{"compound": "La6SbAs3S2", "space_group": "C2/m, no. 12", "system": "121Sb Mössbauer spectroscopy", "method": "r2SCAN+rVV10", "isomer shift against InSb (Sb) [mm/s]": 0.98, "quadrupole coupling (Sb) [mm/s]": -0.80, "field gradient Vzz (Sb) [×10²¹ V/m²]": 1.82, "field gradient's asymmetry (Sb)": 0.70}
{"compound": "RuRh6Ga", "space_group": "P4/mmm, no. 123", "method": "r2SCAN", "volume [Å³ per atom]": 13.7}
{"compound": "Tl2Pb2InBr7", "space_group": "Imm2, no. 44", "method": "r2SCAN+rVV10", "electrons per atom (filled shells, Tl 6s)": 2.0, "band centre from the valence band top (filled shells, Tl 6s) [eV]": -3.91, "electrons per atom (filled shells, Tl 6p)": 0.8, "electrons per atom (filled shells, Pb 6s)": 2.0, "band centre from the valence band top (filled shells, Pb 6s) [eV]": -6.85, "electrons per atom (filled shells, Pb 6p)": 1.4}
{"compound": "BaAg2Au4", "space_group": "I4/mmm, no. 139", "method": "r2SCAN", "resistivity times mean free path along worst axis [×10⁻¹⁶ Ω m²]": 23.0}
{"compound": "Y8SiTe3S3", "space_group": "R-3m, no. 166", "method": "r2SCAN+rVV10", "states at Fermi level with spin-orbit coupling [per eV per atom]": 0.40}
{"compound": "Pd5PbSi", "space_group": "P4/mmm, no. 123", "method": "r2SCAN", "states at the Fermi level per eV per atom of its element (Pd 4d)": 0.082, "states at the Fermi level per eV per atom of its element (Pb 6s)": 0.043, "states at the Fermi level per eV per atom of its element (Pb 6p)": 0.23, "states at the Fermi level per eV per atom of its element (Si 3p)": 0.17}
{"compound": "metanatrolite (Na2Al2Si3O10)", "space_group": "C2, no. 5", "method": "r2SCAN shifted to the HSE06 gap", "onset of direct absorption at 1 per μm [eV]": 6.81, "computed onset above band gap [eV]": 0.38, "onset of direct absorption at 10 per μm [eV]": 8.17, "direct absorption at 589 nm [per μm]": 0.00, "efficiency of an ideal solar cell 0.5 μm thick by direct absorption [%]": 0.0}
{"compound": "C16H12Cu2HgI4N2S", "space_group": "C2/c, no. 15", "method": "r2SCAN+rVV10", "computed least direct gap with spin-orbit coupling [eV]": 1.51}
{"compound": "AgCuCd2F8", "space_group": "P-1, no. 2", "method": "r2SCAN+U", "mean Bader charge (Ag) [e]": 1.28, "mean Bader charge (Cu) [e]": 1.42, "mean Bader charge (Cd) [e]": 1.54, "mean Bader charge (F) [e]": -0.72}
{"compound": "Rb2NaLuCl6", "space_group": "Fm-3m, no. 225", "method": "r2SCAN + SOC", "valence spin splitting [meV]": 0.00, "valence spin splitting coefficient α [eV Å]": 0.00, "conduction spin splitting [meV]": 0.00, "conduction spin splitting coefficient α [eV Å]": 0.00}
{"compound": "BaLaNiTe3", "space_group": "Cmcm", "method": "r2SCAN+rVV10 shifted to the HSE06 gap", "refractive index at long wavelengths": 2.88, "electronic permittivity": 8.30, "refractive index at 589 nm": 3.06, "birefringence at long wavelengths": 0.223, "birefringence at 589 nm": 0.323, "onset of direct absorption at 1 per μm [eV]": 1.27}
{"compound": "Cs2LiNbSe4", "space_group": "Fddd, no. 70", "method": "r2SCAN+rVV10", "volume [Å³ per atom]": 34.5}
{"compound": "Cs2KCrH6", "space_group": "Fm-3m, no. 225", "method": "r2SCAN", "electron density of states mass [m_e]": 5.0, "effective density of conduction states at 300 K [per cm³]": 2.8e+20, "distance to the next conduction band of its spin [eV]": 0.11, "hole density of states mass [m_e]": 39, "effective density of valence states at 300 K [per cm³]": 6.1e+21, "distance to the next valence band of its spin [eV]": 0.00}
{"compound": "Sc2CrVO6", "space_group": "R3, no. 146", "method": "r2SCAN+U", "quadrupole coupling size (V) [MHz]": 10.1, "highest NQR line (V) [MHz]": 2.17}
{"compound": "Mg5NiPt4", "space_group": "P4/mmm, no. 123", "method": "r2SCAN", "unscreened plasma energy of free electrons [eV]": 6.54, "least unscreened plasma energy over polarisations [eV]": 6.30, "lowest plasmon [eV]": 15.16, "plasmonic quality −ε1/ε2 at 633 nm": 0.64, "sunlight absorbed by an opaque piece [%]": 31, "daylight through a 10 nm film [%]": 27}
{"compound": "TiMo2B2", "space_group": "P4/mbm", "method": "r2SCAN", "states at the Fermi level per eV per atom of its element (Ti 3d)": 0.38, "states at the Fermi level per eV per atom of its element (Mo 4d)": 0.29, "states at the Fermi level per eV per atom of its element (B 2p)": 0.040}